Simulation summary

formula & space group & method & result \\
\hline
MgZrAgIn & #47 & DFT (r2SCAN) & 5p orbital population per In atom (occupied states) 2.8; centre of gravity of the occupied In 5p states with respect to the Fermi energy -2.33 eV \\
Ba$_{3}$NbAs$_{4}$ & #62 & r²SCAN+rVV10 & 5p orbital population per Ba atom (occupied states) 6.0; centre of gravity of the occupied Ba 5p states with respect to the Fermi energy -13.58 eV; 4d orbital population per Nb atom (occupied states) 4.2; centre of gravity of the occupied Nb 4d states with respect to the Fermi energy -2.40 eV; 4s orbital population per As atom (occupied states) 1.7; centre of gravity of the occupied As 4s states with respect to the Fermi energy -10.13 eV \\
ordered Ba$_{0.125}$Sr$_{0.5}$Ca$_{0.375}$ & #123 & DFT (r2SCAN) & 5p orbital population per Ba atom (occupied states) 6.0; centre of gravity of the occupied Ba 5p states with respect to the Fermi energy -14.60 eV \\
Ca3AuSi2 & P21/c & DFT (r2SCAN) & 5d orbital population per Au atom (occupied states) 9.7; centre of gravity of the occupied Au 5d states with respect to the Fermi energy -5.27 eV; 3p orbital population per Si atom (occupied states) 3.8; centre of gravity of the occupied Si 3p states with respect to the Fermi energy -2.46 eV \\
SrNi2Al5 & Immm & DFT (r2SCAN) & 3d orbital population per Ni atom (occupied states) 8.9; centre of gravity of the occupied Ni 3d states with respect to the Fermi energy -2.28 eV; 3p orbital population per Al atom (occupied states) 2.3; centre of gravity of the occupied Al 3p states with respect to the Fermi energy -3.20 eV \\
SrPdF$_{4}$ & #140 & DFT (r2SCAN) & 4d orbital population per Pd atom (occupied states) 8.4; band center ε_4d − E$_{VBM}$ of occupied Pd states -1.28 eV; 2p orbital population per F atom (occupied states) 5.7; band center ε_2p − E$_{VBM}$ of occupied F states -4.31 eV \\
C$_{13}$H$_{8}$N$_{3}$O$_{7}$Re & #2 & r²SCAN+rVV10 & 5d orbital population per Re atom (occupied states) 5.7; band center ε_5d − E$_{VBM}$ of occupied Re states -2.09 eV; 2p orbital population per C atom (occupied states) 2.4; band center ε_2p − E$_{VBM}$ of occupied C states -5.63 eV; 2p orbital population per O atom (occupied states) 4.6; band center ε_2p − E$_{VBM}$ of occupied O states -4.79 eV \\
BaScPuO$_{6}$ & #163 & r²SCAN+U & 5p orbital population per Ba atom (occupied states) 5.9; band center ε_5p − E$_{VBM}$ of occupied Ba states -10.16 eV; 3d orbital population per Sc atom (occupied states) 1.2; band center ε_3d − E$_{VBM}$ of occupied Sc states -2.25 eV; 6d orbital population per Pu atom (occupied states) 1.6; band center ε_6d − E$_{VBM}$ of occupied Pu states -3.24 eV \\
Zr$_{5}$Ge$_{2}$As & #140 & DFT (r2SCAN) & 4d orbital population per Zr atom (occupied states) 3.1; centre of gravity of the occupied Zr 4d states with respect to the Fermi energy -1.63 eV; 4s orbital population per Ge atom (occupied states) 1.3; centre of gravity of the occupied Ge 4s states with respect to the Fermi energy -8.96 eV; 4p orbital population per Ge atom (occupied states) 3.0; centre of gravity of the occupied Ge 4p states with respect to the Fermi energy -2.89 eV \\
cesium metaborate & #167 & DFT (r2SCAN) & 5p orbital population per Cs atom (occupied states) 5.9; band center ε_5p − E$_{VBM}$ of occupied Cs states -6.77 eV; 2p orbital population per B atom (occupied states) 1.1; band center ε_2p − E$_{VBM}$ of occupied B states -4.72 eV; 2p orbital population per O atom (occupied states) 5.0; band center ε_2p − E$_{VBM}$ of occupied O states -2.68 eV \\
Fe$_{3}$Pa(BO$_{3}$)$_{4}$ & #1 & r²SCAN+U & 2p orbital population per B atom (occupied states) 1.0; band center ε_2p − E$_{VBM}$ of occupied B states -6.44 eV; 2p orbital population per O atom (occupied states) 4.9; band center ε_2p − E$_{VBM}$ of occupied O states -4.86 eV \\
Ag$_{3}$Ga$_{2}$Al$_{4}$ & #2 & DFT (r2SCAN) & 3p orbital population per Al atom (occupied states) 2.2; centre of gravity of the occupied Al 3p states with respect to the Fermi energy -4.47 eV \\